Calculated properties

compound, symmetry, system, method, calculated min. direct gap [eV]
PbLaO2Br, I4mm, -, HSE06 hybrid DFT, 4.191
K2Sn2TeSe5, P1, -, GW (G0W0@PBE), 2.171
BaSrAl2Ga2O8, P-3, -0.5% biaxial strain in the (0001) plane, r2SCAN meta-GGA, 4.381
ordered Ge0.25Si0.75, "P3m1, No. 156", "+2.4% equibiaxial strain in (0001), other strain components zero", ωB97X, 5.269